At the anisotropic Eliashberg theory in PBEsol level, rhombohedral TiVC2 (R-3m, rhombohedral) shows a superconducting critical temperature Tc (anisotropic Migdal–Eliashberg) of 3.2 K.